InSbTe3 in R3m by r2SCAN+rVV10 → volume 32 Å^3/atom